Simulation summary

When the band of the Si-O stretch of OH bonded to Si (mixed with the motion of the slab's own bonds; the highest in wavenumber of 3 such; one mode per cell) at the reacting site after the step O-H* + HfCl4 → O-HfCl3* + HCl on α-quartz SiO2(10-10) surface with 7.6 vicinal silanols/nm² (computational cell 1.3 nm² in area) is calculated with rev-vdW-DF2 (remark: the product may have lower forms), the mean bond distance of the stretching bonds is 1.616 Å.